{"formula": "aqueous reaction Si(NH₂)₃-NHSiH₃ + HF + CH3COOH (Si–N cleavage, silicon nitride cluster model)", "case": "3 further explicit waters, etchant at 1 mol/L, its parts already together, associative path", "xc": "LC-ωPBE-D3(BJ)/SMD//B3LYP-D4", "remark": "this method missed its lab check", "Gibbs energy of the reactant complex relative to the separated reactants (25 °C) [kJ/mol]": -21.0, "Gibbs energy of the first transition state relative to the separated reactants (Si-F forms, 25 °C) [kJ/mol]": -2.9, "Gibbs energy of the first intermediate relative to the separated reactants (adduct, 25 °C) [kJ/mol]": -61.9, "Gibbs energy of the second transition state relative to the separated reactants (H transfer, 25 °C) [kJ/mol]": -44.2, "Gibbs energy of the second intermediate relative to the separated reactants (adduct, 25 °C) [kJ/mol]": -51.7, "Gibbs energy of the third transition state relative to the separated reactants (Si-N breaks, 25 °C) [kJ/mol]": -26.5}
{"formula": "Si–Si bond breaking by HCl attack on Si(SiH₃)F₂-SiH₃ in water (cluster model for Si)", "case": "3 further explicit waters, etchant at 1 mol/L, its parts already together, associative path", "xc": "ωB97M-V/SMD//B3LYP-D4", "remark": "this method missed its lab check", "Gibbs energy of the reactant complex relative to the separated reactants (25 °C) [kJ/mol]": 11.8, "Gibbs energy of the intermediate relative to the separated reactants (adduct, 25 °C) [kJ/mol]": 21.7, "Gibbs energy of the second transition state relative to the separated reactants (Si-Si breaks and 2 H transfers, 25 °C) [kJ/mol]": 112.8, "Gibbs energy of the product complex relative to the separated reactants (25 °C) [kJ/mol]": -75.6}
{"formula": "aqueous cleavage of the Ti-N bond of Ti(NH2)3-NHTi(NH2)3 (a cluster model of a nitrogen-rich nitride of Ti) by HCl", "case": "3 further explicit waters, etchant at 1 mol/L, its parts already together, direct path with no adduct", "xc": "ωB97M-V/SMD//B3LYP-D4", "remark": "this method missed its lab check; includes the metal's uptake of water; the metal may hold too few waters; forms with a further bridge, which can be much lower, were left out", "Gibbs energy of the reactant complex relative to the separated reactants (25 °C) [kJ/mol]": -294.9, "Gibbs energy of the transition state relative to the separated reactants (Ti-Cl forms and Ti-N breaks, 25 °C) [kJ/mol]": -237.6, "Gibbs energy of the product complex relative to the separated reactants (25 °C) [kJ/mol]": -285.2}
{"formula": "wet-etch step in which aqueous HF breaks the Si-O bond of the arsenic-doped oxide model Si(OH)₃-OAs(OH)₂", "case": "3 further explicit waters, etchant at 1 mol/L, associative path", "xc": "ωB97M-V/C-PCM//B3LYP-D4", "remark": "this method missed its lab check", "Gibbs energy of the reactant complex relative to the separated reactants (25 °C) [kJ/mol]": 17.6, "Gibbs energy of the first transition state relative to the separated reactants (Si-F forms, 25 °C) [kJ/mol]": 49.0, "Gibbs energy of the intermediate relative to the separated reactants (adduct, 25 °C) [kJ/mol]": 32.3, "Gibbs energy of the second transition state relative to the separated reactants (Si-O breaks and H transfer, 25 °C) [kJ/mol]": 40.7, "Gibbs energy of the product complex relative to the separated reactants (25 °C) [kJ/mol]": -2.1}
{"formula": "the aqueous cleavage of the V-O bond of VO(OH)2-OVO(OH)2 (a cluster model of V2O5) by HF", "case": "3 further explicit waters, etchant at 1 mol/L, a path on which the metal first binds the new group", "xc": "ωB97M-V/SMD//B3LYP-D4", "remark": "this method missed its lab check; includes the metal's uptake of water; the metal may hold too few waters; forms with a further bridge, which can be much lower, were left out", "Gibbs energy of the reactant complex relative to the separated reactants (25 °C) [kJ/mol]": 35.6, "Gibbs energy of the first transition state relative to the separated reactants (V-F forms, 25 °C) [kJ/mol]": 38.1, "Gibbs energy of the intermediate relative to the separated reactants (with the bond whole and a new group other than water on the metal, 25 °C) [kJ/mol]": 2.8, "Gibbs energy of the second transition state relative to the separated reactants (V-O breaks, 25 °C) [kJ/mol]": 55.9, "Gibbs energy of the product complex relative to the separated reactants (25 °C) [kJ/mol]": 33.5}
{"formula": "cleavage of the Ge–Si bond by aqueous OH⁻ in the Ge(SiH₃)(OH)₂-SiH₃ cluster model of SiGe", "case": "3 further explicit waters, etchant at 1 mol/L, associative path", "xc": "ωB97M-V/SMD//B3LYP-D4", "remark": "this method missed its lab check", "Gibbs energy of the reactant complex relative to the separated reactants (25 °C) [kJ/mol]": 12.6, "Gibbs energy of the first transition state relative to the separated reactants (Ge-O forms and H transfer, 25 °C) [kJ/mol]": 34.4, "Gibbs energy of the first intermediate relative to the separated reactants (adduct, 25 °C) [kJ/mol]": 24.5, "Gibbs energy of the second transition state relative to the separated reactants (Ge-Si breaks, 25 °C) [kJ/mol]": 69.1, "Gibbs energy of the second intermediate relative to the separated reactants (with the bond broken and a new group on the center, 25 °C) [kJ/mol]": 66.9, "Gibbs energy of the third transition state relative to the separated reactants (H transfer, 25 °C) [kJ/mol]": 77.1}
{"formula": "wet chemical oxidation of the Ge-Sn bond in GeSn (cluster model GeH₂(OH)-SnH₃) by aqueous H₂O₂", "case": "3 further explicit waters, etchant at 1 mol/L, one-step oxidation", "xc": "ωB97M-V/SMD//B3LYP-D4", "remark": "this method missed its lab check", "Gibbs energy of the reactant complex relative to the separated reactants (25 °C) [kJ/mol]": 22.9, "Gibbs energy of the product complex relative to the separated reactants (25 °C) [kJ/mol]": -345.5}
{"formula": "the aqueous cleavage of the Si-O bond of Si(CH3)3-OH (a cluster model of a low-k organosilicate) by HF", "case": "3 further explicit waters, etchant at 1 mol/L, direct path with no adduct", "xc": "ωB97M-V/C-PCM//B3LYP-D4", "remark": "this method missed its lab check", "Gibbs energy of the reactant complex relative to the separated reactants (25 °C) [kJ/mol]": 24.8, "Gibbs energy of the transition state relative to the separated reactants (Si-F forms and Si-O breaks, 25 °C) [kJ/mol]": 119.3, "Gibbs energy of the product complex relative to the separated reactants (25 °C) [kJ/mol]": 5.8}
{"formula": "Ge–O bond cleavage in Ge(OH)₃-OSiH₃ (a cluster model of SiGe oxide) by HF and H₃O⁺ in aqueous solution", "case": "3 further explicit waters, etchant at 1 mol/L, its parts already together, associative path", "xc": "LC-ωPBE-D3(BJ)/SMD//B3LYP-D4", "remark": "this method missed its lab check", "Gibbs energy of the reactant complex relative to the separated reactants (25 °C) [kJ/mol]": 29.3, "Gibbs energy of the first transition state relative to the separated reactants (Ge-F forms and H transfer, 25 °C) [kJ/mol]": 46.0, "Gibbs energy of the first intermediate relative to the separated reactants (adduct, 25 °C) [kJ/mol]": 36.6, "Gibbs energy of the second intermediate relative to the separated reactants (adduct, 25 °C) [kJ/mol]": 27.8, "Gibbs energy of the third transition state relative to the separated reactants (Ge-O breaks, 25 °C) [kJ/mol]": 33.7, "Gibbs energy of the product complex relative to the separated reactants (25 °C) [kJ/mol]": 30.0}
{"formula": "aqueous oxidation of the Si-H bond of Si(OSiH3)3-H (a cluster model of silicon's native oxide) by H2O2 with HCl", "case": "3 further explicit waters, etchant at 1 mol/L, its parts already together, multistep oxidation", "xc": "PBE0-D3(BJ)/SMD//B3LYP-D4", "remark": "this method missed its lab check", "Gibbs energy of the reactant complex relative to the separated reactants (25 °C) [kJ/mol]": 37.9, "Gibbs energy of the intermediate relative to the separated reactants (adduct, 25 °C) [kJ/mol]": 88.1, "Gibbs energy of the second transition state relative to the separated reactants (H-O forms, Si-H breaks and O-O breaks, 25 °C) [kJ/mol]": 111.7, "Gibbs energy of the product complex relative to the separated reactants (25 °C) [kJ/mol]": -432.7}
{"formula": "the aqueous cleavage of the Si-N bond of Si(NH2)2F-NHSiH3 (a cluster model of silicon nitride) by HF", "case": "4 further explicit waters, etchant at 1 mol/L, associative path", "xc": "PBE0-D3(BJ)/SMD//B3LYP-D4", "remark": "this method missed its lab check", "Gibbs energy of the reactant complex relative to the separated reactants (25 °C) [kJ/mol]": 9.8, "Gibbs energy of the first transition state relative to the separated reactants (Si-F forms, 25 °C) [kJ/mol]": 21.4, "Gibbs energy of the first intermediate relative to the separated reactants (adduct, 25 °C) [kJ/mol]": -42.1, "Gibbs energy of the second transition state relative to the separated reactants (Si-O forms, 25 °C) [kJ/mol]": 17.3, "Gibbs energy of the second intermediate relative to the separated reactants (adduct, 25 °C) [kJ/mol]": 10.1, "Gibbs energy of the third transition state relative to the separated reactants (2 H transfers, 25 °C) [kJ/mol]": 6.3}
{"formula": "the aqueous cleavage of the Si-N bond of SiF3-N(SiH3)2 (a cluster model of silicon nitride) by HF with acetic acid", "case": "3 further explicit waters, etchant at 1 mol/L, its parts already together, associative path", "xc": "PBE0-D3(BJ)/SMD//B3LYP-D4", "remark": "this method missed its lab check", "Gibbs energy of the reactant complex relative to the separated reactants (25 °C) [kJ/mol]": 31.4, "Gibbs energy of the first transition state relative to the separated reactants (Si-F forms and H transfer, 25 °C) [kJ/mol]": 34.1, "Gibbs energy of the first intermediate relative to the separated reactants (adduct, 25 °C) [kJ/mol]": -0.9, "Gibbs energy of the second transition state relative to the separated reactants (H transfer, 25 °C) [kJ/mol]": 24.9, "Gibbs energy of the second intermediate relative to the separated reactants (adduct, 25 °C) [kJ/mol]": 9.7, "Gibbs energy of the third transition state relative to the separated reactants (Si-O forms, 25 °C) [kJ/mol]": 20.7}